r2SCAN meta-GGA run on NiZn2Al (P6_3/mmc) finished: formation enthalpy = -0.3 eV/atom
r2SCAN meta-GGA run on Cd2PbSiSb4 (I-42m) finished: density ρ = 5.879 g/cm3, average nearest-neighbour interatomic distance = 2.702 Å, cell parameter a = 6.439 Å, unit-cell edge length c = 12.91 Å, average Sb-site bond length (4 nearest neighbors) = 2.796 Å
DFT-LDA run on Sr2Ge3S8 (C2/m) (remark: doubtful) finished: electron effective mass = 0.23 mₑ
r2SCAN+D3(BJ) run on TiSn3SSe7 (P3m1), at 4 GPa finished: cell parameter a = 3.686 Å, unit-cell edge length c = 23.03 Å, density ρ = 6.058 g/cm3, average nearest-neighbour interatomic distance = 2.622 Å, shortest Sn–neighbor distance in the first coordination shell = 2.570 Å, longest Sn–neighbour distance in the first coordination sphere = 2.663 Å
DFT (PBEsol) run on CoPd4NiSn2 (Amm2) finished: magnetization M = 0.2 Bohr magnetons per atom
DFT (PBEsol) run on MgZn3O4 (Pm) finished: wavenumber of the lowest-lying optical phonon at the Brillouin zone centre (negative if imaginary) = 90.95 cm-1
r2SCAN meta-GGA run on Ce2S2Te (P-3m1) finished: magnetization M = 0.4 Bohr magnetons per atom
revTPSS run on Cs2PtCl4IBr (I4mm) (remark: doubtful: it includes the strain energy of another functional's geometry) finished: formation enthalpy = -1.2 eV/atom